Computed values

| crystal | space group | system | method | remark | κ_lat at 300 K with the defect modeled as a pure force-constant perturbation [W/(m K)] |
|---|---|---|---|---|---|
| 4H-SiC | P63mc | Nb on C's site, 4H polytype, quasi-cubic (k) C site, charge +2, 1 unpaired electron, Nb relaxed off the site, no free-carrier scattering, 1e20 defects/cm³, averaged over directions | HSE06 (partly with r2SCAN force constants) + T-matrix and Boltzmann transport | the same calculation in r2SCAN missed its lab check on dopants that give free carriers; the defect's scattering is probably a little low; leaves out scattering by the defect's spin or reorientation; from a small supercell, whose images affect the defect strongly | 222 |